{"compound": "InVC2", "space_group": "P63mc", "method": "PET-OMat-S (machine-learned potential)", "lowest zone-center optical phonon frequency (negative if imaginary) [cm-1]": 52.14}
{"compound": "WAsBr", "space_group": "P63mc", "method": "PET-MAD-S 1.6+D3(BJ) (machine-learned potential)", "lowest zone-center optical phonon frequency (negative if imaginary) [cm-1]": 12.67}
{"compound": "Si3GeSn2", "space_group": "P3m1", "method": "PET-OMAD-S (machine-learned potential)", "lowest zone-center optical phonon frequency (negative if imaginary) [cm-1]": 39.89}
{"compound": "MgCo3O4", "space_group": "C2/m", "method": "rigid-ion Morse (force field)", "remark": "not the ground state", "lowest zone-center optical phonon frequency (negative if imaginary) [cm-1]": 147.4}
{"compound": "ordered InSe0.5S0.5", "space_group": "R3m", "method": "PET-OMAD-S+D3(BJ) (machine-learned potential)", "lowest zone-center optical phonon frequency (negative if imaginary) [cm-1]": 24.83}
{"compound": "Pb2CGe", "space_group": "R3m", "method": "PET-OMat-S (machine-learned potential)", "lowest zone-center optical phonon frequency (negative if imaginary) [cm-1]": 39.31}
{"compound": "Hg5Se2Te3", "space_group": "Imm2", "method": "PET-OMat-S (machine-learned potential)", "lowest zone-center optical phonon frequency (negative if imaginary) [cm-1]": 21.78}
{"compound": "Hf3C2N", "space_group": "I4/mmm", "method": "MACE-MPA-0 (machine-learned potential)", "lowest zone-center optical phonon frequency (negative if imaginary) [cm-1]": 129.4}
{"compound": "Sb2SeTe2", "space_group": "Pm", "method": "MACE-MPA-0+D3(BJ) (machine-learned potential)", "lowest zone-center optical phonon frequency (negative if imaginary) [cm-1]": 51.33}
{"compound": "CoCu2", "space_group": "P-3m1", "method": "PET-OMat-S (machine-learned potential)", "lowest zone-center optical phonon frequency (negative if imaginary) [cm-1]": 101.3}
{"compound": "MnCoPd2", "space_group": "Pmmm", "method": "PET-OMat-S (machine-learned potential)", "lowest zone-center optical phonon frequency (negative if imaginary) [cm-1]": 98.76}
{"compound": "IrCoGeSi", "space_group": "P21", "method": "PBEsol", "lowest zone-center optical phonon frequency (negative if imaginary) [cm-1]": 84.08}
{"compound": "Sb2STe2", "space_group": "R3m", "method": "PBE+D3(BJ)", "lowest zone-center optical phonon frequency (negative if imaginary) [cm-1]": 52.01}
{"compound": "Ru5Pt", "space_group": "Pmmn", "method": "PBEsol", "lowest zone-center optical phonon frequency (negative if imaginary) [cm-1]": 80.69}
{"compound": "TiPdSi2", "space_group": "Pmn21", "method": "PET-MAD-S 1.6 (machine-learned potential)", "lowest zone-center optical phonon frequency (negative if imaginary) [cm-1]": 82.58}
{"compound": "MgCd4Se3Te2", "space_group": "R3m", "method": "PBEsol", "lowest zone-center optical phonon frequency (negative if imaginary) [cm-1]": 21.55}
{"compound": "VFe2Co", "space_group": "P4/mmm", "method": "MACE-MPA-0 (machine-learned potential)", "lowest zone-center optical phonon frequency (negative if imaginary) [cm-1]": 164.2}
{"compound": "IrCuAl3", "space_group": "P3m1", "method": "PBE", "lowest zone-center optical phonon frequency (negative if imaginary) [cm-1]": 135.8}
{"compound": "GeSi2C2Sn", "space_group": "P3m1", "method": "MACE-MPA-0 (machine-learned potential)", "lowest zone-center optical phonon frequency (negative if imaginary) [cm-1]": 70.00}
{"compound": "EuGaAl2As", "space_group": "P3m1", "method": "MACE-MPA-0 (machine-learned potential)", "lowest zone-center optical phonon frequency (negative if imaginary) [cm-1]": 73.59}
{"compound": "MgZnSe2", "space_group": "R3m", "method": "PET-OMAD-S (machine-learned potential)", "lowest zone-center optical phonon frequency (negative if imaginary) [cm-1]": 49.36}
{"compound": "In5GaAs6", "space_group": "Cm", "method": "PET-OMat-S (machine-learned potential)", "lowest zone-center optical phonon frequency (negative if imaginary) [cm-1]": 41.70}
{"compound": "ordered In0.8Ga0.2Sb", "space_group": "R3m", "method": "PBEsol", "lowest zone-center optical phonon frequency (negative if imaginary) [cm-1]": 25.19}
{"compound": "Fe2CoPd", "space_group": "Cmcm", "method": "EAM (force field)", "lowest zone-center optical phonon frequency (negative if imaginary) [cm-1]": 79.99}